DFT results

Compound & Case & Theory & Remark & Result \\
\hline
amorphous In-Ga-Zn oxide (In:Ga:Zn = 3:1:2) & O atom (of those within 4 Å) whose 1s level changes most at an O vacancy holding one H (charge -1; with two electrons trapped on metals) & HSE06 ΔSCF on r²SCAN geometries & not checked against measurements; a learned potential made the glass; most sites may ionize in a larger cell; some sites aren't minima in HSE06; some sites include a lasting rearrangement of the glass; most sites are probably less stable than at charge +1 & intersite spread in the chemical shift of the O 1s photoelectron binding energy (1σ, 22 sites) 0.44 eV \\
amorphous In-Ga-Zn oxide (In:Ga:Zn = 1:1:2) & O atom (of those within 4 Å) whose 1s level changes most at an O vacancy holding one H (charge +1) & LAK ΔSCF on r²SCAN geometries & not checked against measurements; a learned potential made the glass; some sites include a lasting rearrangement of the glass & intersite spread in the chemical shift of the O 1s photoelectron binding energy (1σ, 24 sites) 0.50 eV \\